First-principles data

an As vacancy near the interface of Al2O3 on As-terminated In0.5Ga0.5As(001) (site 3.8 Å inside In0.5Ga0.5As from interface 1, where the upper (001) face of In0.5Ga0.5As, terminated by As, meets Al2O3, with 2 Ga and 2 In nearest neighbours) was studied in HISS (remark: one site in one model; one charge is only metastable; includes a wider rearrangement of the stack; not converged with the cell's size; the same calculation in HSE06 missed its lab check), where its energy of the -1/-2 transition level relative to the valence-band edge of In0.5Ga0.5As equals 0.98 eV.